According to r2SCAN meta-GGA, the point defect Ta_Ti in ordered Zr0.5Ti0.5IrCoZn (P-4m2, tetragonal) (1 in 4) (remark: doubtful: the average over energy may be far from the value at the Fermi level itself, and can even change the other way) has a DOS near E_F (about ±0.4 eV) of 0.437 states/eV per atom.

According to HSE06 hybrid DFT, ordered Ba0.5Sr0.5CuO4 (P1, triclinic) has a calculated density of 4.769 g cm⁻³, a mean distance to the closest neighbouring atom of 1.749 Å, a lattice constant a of 4.625 Å, a cell parameter along the b axis of 5.880 Å, a lattice parameter c of 6.300 Å and an avg. distance from Ba to its 6 NNs of 2.687 Å.

At the DFT (PBEsol) level, the (11-20) surface of FeCo2Ni2 (R3m) (6.1 Å film) shows a net magnetization of 1.5 μ_B/atom.

At the r²SCAN-L level, a (110) film of Co2ZnSi (about 11 Å thick (on the ordered crystal's own axes), with Ir for the outermost Co) shows a DOS near E_F (about ±0.2 eV) of 0.537 states/eV per atom.

According to r2SCAN meta-GGA, GaNbTiC (P-3m1, trigonal) has a lattice constant a of 3.101 Å and a lattice parameter c of 13.51 Å.

According to TM, a neutral Zn-on-Ag antisite in MgAgZn2 (I-4m2) (32-atom cell) has a DOS near E_F (about ±0.4 eV) of 0.274 states/eV per atom.

At the r²SCAN+rVV10 level, the point defect Cd_Al in AlCuPt2 (P4/mmm, tetragonal) (1 in 8) shows a DOS near E_F (about ±0.4 eV) of 0.223 states/eV per atom.

At the HSE06 hybrid DFT level, a (10-10) slab of GaMn3 (about 9 Å thick) (remark: not the ground state; doubtful: the result may owe much to the strain of another method's geometry) shows a DOS near E_F (about ±0.2 eV) of 0.392 states/eV per atom and a near-E_F spin polarization of -30.37 %.

According to SOGGA, the point defect Ir_Sc (q = 0) (15-fold site) in IrSc3O (Cmcm, orthorhombic) (30-atom cell) has a DOS near E_F (about ±0.4 eV) of 0.736 states/eV per atom.

At the MS0 level, the point defect As_Se (site 1 of 3) in ordered GaSe0.375S0.625 (P1, triclinic) (1 in 6) shows a theoretical largest E_g near the Fermi energy of 1.485 eV and a theoretical highest occupied to lowest unoccupied eigenvalue gap of 0.000 eV.

At the r2SCAN meta-GGA level, CoAsP (P2_1/c, monoclinic) shows a harmonic average of the effective mass of holes over crystal directions of 0.472 m₀ and a median optical transition energy E_med of 3.040 eV.

According to HSE12s, a Cu2PdSc4Mg(11-20) slab (R-3m, rhombohedral) (9.3 Å film) has a DOS near E_F (about ±0.2 eV) of 0.730 states/eV per atom.

At the r2SCAN meta-GGA level, Zr2S (P-3m1, trigonal) shows a DOS near E_F (about ±0.2 eV) of 0.357 states/eV per atom and a Fermi velocity averaged over the Fermi surface of 3.981 10⁵ m/s.

According to TASK, GaAl3B2P6 (C2) has a theoretical largest E_g near the Fermi energy of 1.477 eV and a theoretical highest occupied to lowest unoccupied eigenvalue gap of 1.477 eV.

According to optB88-vdW, the point defect V_As (q = 0) (site 2 of 2) in Al5GaAs2Sb4 (P3m1, trigonal) (48-atom cell) (remark: doubtful: the moment doesn't fit the electron count, so bands are partly filled on this k-mesh) has a total magnetization of the cell of 0.680 Bohr magnetons and a largest local spin magnetic moment μ_spin of 0.036 Bohr magnetons.

According to HSE06 hybrid DFT, AgScTe2 (P-42_1m, tetragonal) has a lattice constant a of 6.920 Å, a lattice parameter c of 4.475 Å, a calculated density of 6.324 g cm⁻³, a mean distance to the closest neighbouring atom of 2.844 Å and a minimum interatomic distance of 2.816 Å.

According to DFT (PBEsol), the point defect V_Ti (q = 0) (site 3 of 4) in Ti4ZrHfN6 (P3m1, trigonal) (48-atom cell, from the pure elements) has a formation energy E_f of 3.7 eV.

At the HSE06 hybrid DFT level, a Rh2MoTi3(10-10) slab (P-3m1, trigonal) (3.8 Å film) shows a theoretical E_g of 0.0 eV.

According to BEEF-vdW, a neutral C vacancy in ScMnCo2C (P2/m) (30-atom cell) has a DOS near E_F (about ±0.4 eV) of 0.704 states/eV per atom, a near-E_F spin polarization of -43.74 %, a total magnetization of the cell of 15.83 Bohr magnetons and a largest local spin magnetic moment μ_spin of 2.461 Bohr magnetons.

According to optB88-vdW, the point defect W_Hf (14-fold site) in Hf4O (C2/c, monoclinic) (1 in 24) (remark: doubtful: it includes the strain energy of another functional's geometry) has an energy of substitution of 1.9 eV.

According to DFT (PBEsol), CoRhZr4 (I422, tetragonal) has a DOS near E_F (about ±0.4 eV) of 1.247 states/eV per atom.

According to HSE12, ordered FeSi4As1.5P2.5 (P1, triclinic) has a theoretical E_g of 2.0 eV.

According to DFT (PBEsol), NiVTa4 (Amm2, orthorhombic) has a mean atomic volume of 16 Å^3/atom.

At the r2SCAN meta-GGA level, the point defect O_i (q = 0) in Bi2IrLiO6 (R3, rhombohedral) (30-atom cell, from the pure elements) shows a formation energy E_f of 1.2 eV.